First-principles data

Q: What does r²SCAN give for an O atom (bonded to 2 In, 1 Ga and 1 Zn; 3.34 Å from the defect) at an O vacancy (charge +2; the missing O was bonded to 1 In, 2 Ga and 1 Zn; nearest metals Ga at 2.1 Å, In at 2.2 Å, Ga at 2.3 Å, Zn at 2.4 Å and Ga at 3.6 Å) in amorphous InGaZnO4 (cooled at 270 K/ps) (remark: such values missed their lab check; a learned potential made the glass)?
A: The quadrupole coupling C_Q of ¹⁷O is 3.38 MHz and the field-gradient asymmetry η is 0.58.